Computed values

Within DD-r2SCANH, LaO3Y (R-3, no. 148) (at 9 gigapascals) is found to have a theoretical band gap of 6.4 eV.

Fe3Ni7 (C2/m, no. 12) was studied in hybrid DFT (HSE06) (remark: doubtful: it includes the strain energy of another functional's geometry), where its energy of formation equals -0.2 eV/atom.

S6SeTa2TeZr2 (Cm, no. 8) was studied in hybrid DFT (HSE06), where its energy of formation equals -1.3 eV/atom.

Cu2IrNi3 (P-3m1, no. 164) was studied in HSEsol, where its density of states within about 0.4 eV of the Fermi level equals 0.333 states/eV per atom, its spin polarisation near the Fermi level equals -44.63 % and its largest spin moment on one atom equals 1.122 μB.

Within DFT (r2SCAN), Sc3SbIn2F14 (Imm2) is found to have a volume of 15 Å³/atom.

Within DFT (PBEsol), AgSe2Y (C2/m, no. 12) (remark: without LO-TO splitting) is found to have a top optical phonon of 202 cm-1.

La3CuPbS7 (P63) was studied in hybrid DFT (HSE06), where its energy of formation equals -1.6 eV/atom.

InSn2 (I4/mmm, no. 139) was studied in MACE-MPA-0 (machine-learned potential) (remark: doubtful: it relaxed to a cell whose proportions differ from the given one's by over 8%), where its bulk modulus equals 39 GPa.